First-principles data

With GFN1-xTB (tight binding), we obtain for AlGa₂P₃ (Cm, No. 8) an energy relative to the Cmc21 order with 44% unlike pairs of -2.127 meV/atom.